Computed values

HSE06 predicts that an O vacancy near the interface of Hf0.5Zr0.5O2/SiO2 on Si(001) (4.7 Å into the amorphous Hf0.5Zr0.5O2 from interface 3, the second interface of SiO2 with Hf0.5Zr0.5O2, at a site bonded to 2 Hf + 1 Zr) (remark: one site in one model; one charge is only metastable; the glass itself may hold the carrier; includes a wider rearrangement of the stack; not converged with the cell's size; a lower structure may be missing; this method missed its lab check; includes rebonding) has a mass-weighted displacement ΔQ between charge states +2 and +1 of 13.5 amu^½ Å.
HSE06 gives a vacancy of C next to a vacancy of C in 4H-SiC (P63mc) (on the quasi-cubic site of C and the quasi-cubic site of C, net spin 0 μB at charge 0 and 1 μB at charge -1) a mass-weighted displacement ΔQ between charge states 0 and -1 of 1.61 amu^½ Å and a max. atomic displacement, 0/-1 of 0.17 angstrom.
HISS gives the Se_Si-Se_Si complex in silicon (net spin 1 μB at charge +1 and 0 μB at charge 0) (remark: depends on the cell's size) a mass-weighted displacement ΔQ between charge states +1 and 0 of 0.44 amu^½ Å and a max. atomic displacement, +1/0 of 0.02 angstrom.
HSE06 predicts that an As_N center in gallium nitride (net spin 1 μB at charge +1 and 0 μB at charge 0) has a mass-weighted displacement ΔQ between charge states +1 and 0 of 1.39 amu^½ Å and a max. atomic displacement, +1/0 of 0.08 angstrom.
HISS gives a Co_Zr center in monoclinic zirconia (No. 14) (net spin 4 μB at charge +1 and 5 μB at charge 0) (remark: the same atoms are lower as another defect; the spin is unsure) a mass-weighted displacement ΔQ between charge states +1 and 0 of 2.76 amu^½ Å and a max. atomic displacement, +1/0 of 0.25 angstrom.
DD-r2SCAN gives a V_In center in indium phosphide (net spin 1 μB at charge -2 and 0 μB at charge -3) a mass-weighted displacement ΔQ between charge states -2 and -3 of 4.52 amu^½ Å and a max. atomic displacement, -2/-3 of 0.40 angstrom.
r2SCAN predicts that an In_Hf center in monoclinic hafnium oxide (No. 14) (net spin 1 μB at charge 0 and 0 μB at charge -1) (remark: the same atoms are lower as another defect; depends on the cell's size) has a mass-weighted displacement ΔQ between charge states 0 and -1 of 0.61 amu^½ Å and a max. atomic displacement, 0/-1 of 0.02 angstrom.
DD-r2SCAN gives Mg on Si's site in α-quartz SiO2 (P3221) (net spin 1 μB at charge +1 and 0 μB at charge 0) (remark: it has rearranged away from the named sites; the same atoms are lower as another defect) a mass-weighted displacement ΔQ between charge states +1 and 0 of 3.46 amu^½ Å and a max. atomic displacement, +1/0 of 0.41 angstrom.